Calculated properties

compound  system  method  remark  result
H adatom on Si-terminated tetragonal MoSi$_2$(112) at a CO precoverage of 9.7 nm⁻²  1.24 nm² cell  RPBE//rev-vdW-DF2  the same calculation in rev-vdW-DF2 missed its lab check on clean surfaces; the surface itself rearranges; the layer rearranges into a lower form than its reference; may include a further rebuilding of the surface  formation energy (against H2(g)) 1.72 eV; change in adsorption energy from the clean surface (positive if weaker) 2.19 eV
Ge on Si's site near the interface of SiO2 on Si0.75Ge0.25(001) strained to Si  2.2 Å into the amorphous SiO2 from interface 1, at a site bonded to 4 O, Fermi level at the VBM of Si0.75Ge0.25, against Ge and Si  HISS  one site in one model; not checked against measurements  formation energy (charge 0) 3.87 eV
OH adsorbed on Br-precovered Mo(321) with 7.2 Br atoms per nm²  1.11 nm² cell  r2SCAN+rVV10//rev-vdW-DF2  the same calculation in rev-vdW-DF2 missed its lab check on clean surfaces  formation energy (against H2O(g) and H2(g)) -1.38 eV; change in adsorption energy from the clean surface (positive if weaker) 0.61 eV
atomic H adsorbed on Al-terminated γ-TiAl(110) precovered with 6.6 H per nm²  1.37 nm² cell  r2SCAN+rVV10//rev-vdW-DF2  the same calculation in rev-vdW-DF2 missed its lab check on clean surfaces; the layer has a lower arrangement that the search missed; the slab's lower magnetic state isn't used  formation energy (against H2(g)) -0.37 eV; change in adsorption energy from the clean surface (positive if weaker) 0.26 eV
H* on Cl-precovered, Al/Ir-terminated IrAl(110) (8.8 Cl/nm²)  1.02 nm² cell  r2SCAN+rVV10//rev-vdW-DF2  the same calculation in rev-vdW-DF2 missed its lab check on clean surfaces; the surface itself rearranges  formation energy (against H2(g)) -0.28 eV; change in adsorption energy from the clean surface (positive if weaker) 0.45 eV
HfHCpCl2 adsorbed on Hf/N-terminated HfN(100)  -  rev-vdW-DF2  this method missed its lab check  formation energy (against Hf(s), CH4(g), HCl(g) and H2(g)) -1.69 eV
ZrBr on Al-terminated ZrAl$_3$(110) with the ZrAl₃-type (D0₂₃) structure  -  rev-vdW-DF2  this method missed its lab check  formation energy (against Zr(s), HBr(g) and H2(g)) -2.11 eV
interstitial F in amorphous In-Ga-Zn oxide (In:Ga:Zn = 2:2:1)  mean over 4 sites with 2 In + 1 Zn around the defect's anion, Fermi level at the conduction band minimum, against ½F2  HSE06  a learned potential made the glass; not checked against measurements  formation energy (charge -1) -3.53 eV
RuF2 adsorbed on Al/Ru-terminated RuAl(110)  -  RPBE//rev-vdW-DF2  the same calculation in rev-vdW-DF2 missed its lab check  formation energy (against Ru(s), HF(g) and H2(g)) 0.17 eV
Al(C$_2$H$_5$)$_3$I adsorbed on Al/Cu-terminated η2-CuAl(001) (axes b < c < a)  -  RPBE//rev-vdW-DF2  the same calculation in rev-vdW-DF2 missed its lab check  formation energy (against Al(s), CH4(g), HI(g) and H2(g)) 3.36 eV
one F atom replacing one O atom in amorphous Ga-Zn oxide (Ga:Zn atomic ratio 1:5)  at an O site originally bonded to Ga at 1.80 Å, Ga at 1.82 Å, Zn at 1.96 Å, Fermi level at the conduction band minimum, against ½F2 and ½O2  DD-PBE0  a learned potential made the glass; not checked against measurements; one site in one model; includes a lasting rearrangement of the glass  formation energy (charge +1) -0.34 eV
N replacing O near the interface of an amorphous HfO$_2$ layer on amorphous In$_3$GaZn$_2$O$_8$  0.5 Å into the amorphous HfO2 from interface 1, at a site bonded to 2 Hf + 1 In + 1 Zn, Fermi level at the VBM of amorphous In3GaZn2O8, against N2 molecules and O2 molecules  HISS  one site in one model; not checked against measurements  formation energy (charge 0) 5.41 eV; formation energy (charge -1) 6.74 eV
CH$_3$N(C)CHCHO adsorbed on the Co(0001) surface  -  r2SCAN+rVV10//rev-vdW-DF2  the same calculation in rev-vdW-DF2 missed its lab check  formation energy (against CH4(g), NH3(g), H2O(g) and H2(g)) 5.51 eV
SiH$_2$CH$_3$ adsorbate on the Si termination of Mo$_3$Si(110) with an existing CO adlayer (3.0 CO nm⁻²)  1.35 nm² cell  r2SCAN+rVV10//rev-vdW-DF2  the same calculation in rev-vdW-DF2 missed its lab check on clean surfaces  formation energy (against CH4(g), SiH4(g) and H2(g)) -1.24 eV; change in adsorption energy from the clean surface (positive if weaker) -0.04 eV
N* on Rh(100)  -  r2SCAN+rVV10//rev-vdW-DF2  the same calculation in rev-vdW-DF2 missed its lab check  formation energy (against NH3(g) and H2(g)) 0.29 eV
adsorbed H atom on the Al-terminated Al$_3$Ti(110) surface precovered with 15.0 F atoms/nm²  1.4 nm² cell  r2SCAN+rVV10//rev-vdW-DF2  the same calculation in rev-vdW-DF2 missed its lab check on clean surfaces; the surface itself rearranges; the layer has a lower arrangement that the search missed; may include a further rebuilding of the surface  formation energy (against H2(g)) -0.54 eV; change in adsorption energy from the clean surface (positive if weaker) -0.35 eV